Calculated properties

GaPTeSe3 in P1 | DFT-HSE06 | ε_inf 7.07 | optical refractive index 2.66 | optical birefringence 0.131 | optical reflectivity at photon energies below Eg 0.206 | electronic dipole polarizability 26.4 Å³ per formula unit
half-Heusler BiMgLi | DFT-HSE06 | ε_inf 10.1 | optical refractive index 3.17 | optical birefringence 0.000 | optical reflectivity at photon energies below Eg 0.271 | electronic dipole polarizability 13.8 Å³ per formula unit
SnZnF4 in P-1 | DFT-r2SCAN | ε_inf 3.16 | ionic dielectric constant 26.6 | optical refractive index 1.78 | optical birefringence 0.098 | optical reflectivity at photon energies below Eg 0.078 | electronic dipole polarizability 8.17 Å³ per formula unit
BiCd4O10B3 in Cm | DFT-HSE06 | ε_inf 3.78 | optical refractive index 1.94 | optical birefringence 0.037 | optical reflectivity at photon energies below Eg 0.103 | electronic dipole polarizability 25.2 Å³ per formula unit
WO3 (tungsten(VI) oxide) in P21/c | DFT-HSE06 | ε_inf 4.92 | optical refractive index 2.22 | optical birefringence 0.253 | optical reflectivity at photon energies below Eg 0.143 | electronic dipole polarizability 7.18 Å³ per formula unit [observed: WO3 (amorphous): refractive index 2.19 (film, at 550 nm, sputtered without substrate bias, low packing density); WO3 (phase not stated): electronic permittivity 5 (298 K, evaporated film)]
Ta4Sr3O12F2 in R-3m | DFT-r2SCAN (remark: has imaginary modes) | ε_inf 4.17 | optical refractive index 2.04 | optical birefringence 0.062 | optical reflectivity at photon energies below Eg 0.118 | electronic dipole polarizability 36.2 Å³ per formula unit | max. polar LO freq. 755 cm-1
Zn2SeS in P-4m2 | DFT-HSE06 | ε_inf 5.58 | optical refractive index 2.36 | optical birefringence 0.001 | optical reflectivity at photon energies below Eg 0.164 | electronic dipole polarizability 12.2 Å³ per formula unit
Ba3ZnNb2O9 (barium zinc niobate) in P-3m1 | DFT-r2SCAN | ε_inf 4.72 | ionic dielectric constant 47.4 | optical refractive index 2.17 | optical birefringence 0.025 | optical reflectivity at photon energies below Eg 0.137 | electronic dipole polarizability 27.3 Å³ per formula unit
Fe2Ca3N4 in Imm2 | r2SCAN and HSE06 | ε_inf 5.75 | ionic dielectric constant 7.31 | optical refractive index 2.40 | optical birefringence 0.641 | optical reflectivity at photon energies below Eg 0.169 | electronic dipole polarizability 21.4 Å³ per formula unit
CuZrF6 (copper(II) hexafluorozirconate) in P-1 | r2SCAN and HSE06 | ε_inf 2.22 | ionic dielectric constant 4.80 | optical refractive index 1.49 | optical birefringence 0.028 | optical reflectivity at photon energies below Eg 0.039 | electronic dipole polarizability 7.89 Å³ per formula unit
CoGeOS in P21/m | r2SCAN+rVV10 and HSE06 (remark: has imaginary modes) | ε_inf 6.83 | optical refractive index 2.61 | optical birefringence 0.934 | optical reflectivity at photon energies below Eg 0.199 | electronic dipole polarizability 10.8 Å³ per formula unit | max. polar LO freq. 637 cm-1
V2ZnO4 in I41/a | PBEsol+U | ε_inf 5.98 | ionic dielectric constant 6.93 | optical refractive index 2.45 | optical birefringence 0.135 | optical reflectivity at photon energies below Eg 0.176 | electronic dipole polarizability 11.0 Å³ per formula unit
HgCu2SiTeS3 in Cm | DFT-r2SCAN | ε_inf 9.55 | ionic dielectric constant 6.06 | optical refractive index 3.09 | optical birefringence 0.290 | optical reflectivity at photon energies below Eg 0.261 | electronic dipole polarizability 30.1 Å³ per formula unit
V2O2F3 in P-1 | r2SCAN+U and HSE06 | ε_inf 4.30 | ionic dielectric constant 9.14 | optical refractive index 2.07 | optical birefringence 0.377 | optical reflectivity at photon energies below Eg 0.122 | electronic dipole polarizability 9.45 Å³ per formula unit
Gd4Ba3O9 in R32 | r2SCAN and HSE06 (remark: has imaginary modes) | ε_inf 3.78 | optical refractive index 1.94 | optical birefringence 0.013 | optical reflectivity at photon energies below Eg 0.103 | electronic dipole polarizability 32.5 Å³ per formula unit | max. polar LO freq. 644 cm-1
C3H11NO7P2Zn in P-1 | DFT-HSE06 | ε_inf 2.50 | optical refractive index 1.58 | optical birefringence 0.049 | optical reflectivity at photon energies below Eg 0.051 | electronic dipole polarizability 17.7 Å³ per formula unit
SnCa6O8 in Fm-3m | DFT-HSE06 | ε_inf 3.18 | optical refractive index 1.78 | optical birefringence 0.000 | optical reflectivity at photon energies below Eg 0.079 | electronic dipole polarizability 21.7 Å³ per formula unit
Sr2Ca2Bi2Se in I4/mmm | r2SCAN and r2SCAN+rVV10 | ε_inf 9.61 | ionic dielectric constant 31.7 | optical refractive index 3.10 | optical birefringence 0.122 | optical reflectivity at photon energies below Eg 0.262 | electronic dipole polarizability 43.8 Å³ per formula unit
MoMg3O6 in R-3 | DFT-HSE06 | ε_inf 3.98 | optical refractive index 2.00 | optical birefringence 0.043 | optical reflectivity at photon energies below Eg 0.110 | electronic dipole polarizability 12.9 Å³ per formula unit
AgCrS2 (silver chromium disulfide) in R3m | r2SCAN and PBEsol+U | ε_inf 11.4 | ionic dielectric constant 7.60 | optical refractive index 3.38 | optical birefringence 0.010 | optical reflectivity at photon energies below Eg 0.295 | electronic dipole polarizability 13.6 Å³ per formula unit
ReNd3O7 in Cmcm | DFT-HSE06 | ε_inf 4.72 | optical refractive index 2.17 | optical birefringence 0.069 | optical reflectivity at photon energies below Eg 0.137 | electronic dipole polarizability 20.4 Å³ per formula unit
MnSO3·3H2O in P21/c | r2SCAN+U+rVV10 and HSE06 | ε_inf 2.58 | ionic dielectric constant 3.40 | optical refractive index 1.61 | optical birefringence 0.045 | optical reflectivity at photon energies below Eg 0.054 | electronic dipole polarizability 10.3 Å³ per formula unit [observed: MnSO3(H2O)3 (gravegliaite, Pnma): refractive index 1.636 (single crystal, at 589 nm, greatest principal value)]
SnGeO4 in Cmmm | DFT-HSE06 | ε_inf 3.95 | optical refractive index 1.99 | optical birefringence 0.090 | optical reflectivity at photon energies below Eg 0.109 | electronic dipole polarizability 7.57 Å³ per formula unit
CuAl2AsSe2 in I-4m2 | DFT-HSE06 | ε_inf 6.85 | optical refractive index 2.62 | optical birefringence 0.020 | optical reflectivity at photon energies below Eg 0.200 | electronic dipole polarizability 20.9 Å³ per formula unit
CsGdS2 in R-3m | DFT-HSE06 | ε_inf 4.53 | optical refractive index 2.13 | optical birefringence 0.131 | optical reflectivity at photon energies below Eg 0.130 | electronic dipole polarizability 15.1 Å³ per formula unit
ZnBaSe2 in Pnma | r2SCAN and r2SCAN+rVV10 | ε_inf 5.43 | ionic dielectric constant 6.33 | optical refractive index 2.33 | optical birefringence 0.077 | optical reflectivity at photon energies below Eg 0.160 | electronic dipole polarizability 16.5 Å³ per formula unit
CrGaF5 in Immm | r2SCAN+U and HSE06 (remark: has imaginary modes) | ε_inf 2.17 | optical refractive index 1.47 | optical birefringence 0.012 | optical reflectivity at photon energies below Eg 0.037 | electronic dipole polarizability 6.04 Å³ per formula unit | max. polar LO freq. 717 cm-1
Ag3NSeO3 in R3c | DFT-HSE06 | ε_inf 4.43 | optical refractive index 2.11 | optical birefringence 0.043 | optical reflectivity at photon energies below Eg 0.127 | electronic dipole polarizability 15.2 Å³ per formula unit
CrTa3P6O24 in R3 | r2SCAN+U and HSE06 | ε_inf 2.96 | ionic dielectric constant 6.06 | optical refractive index 1.72 | optical birefringence 0.025 | optical reflectivity at photon energies below Eg 0.070 | electronic dipole polarizability 44.7 Å³ per formula unit
CaTaF7 (calcium heptafluorotantalate) in P21/m | DFT-r2SCAN | ε_inf 2.45 | ionic dielectric constant 7.64 | optical refractive index 1.56 | optical birefringence 0.030 | optical reflectivity at photon energies below Eg 0.049 | electronic dipole polarizability 8.44 Å³ per formula unit
Pd2SrF8 in C2/m | r2SCAN and HSE06 | ε_inf 2.92 | ionic dielectric constant 3.29 | optical refractive index 1.71 | optical birefringence 0.257 | optical reflectivity at photon energies below Eg 0.069 | electronic dipole polarizability 15.5 Å³ per formula unit
Ag2AsPSe4 in P1 | DFT-HSE06 | ε_inf 7.41 | optical refractive index 2.72 | optical birefringence 0.389 | optical reflectivity at photon energies below Eg 0.214 | electronic dipole polarizability 33.3 Å³ per formula unit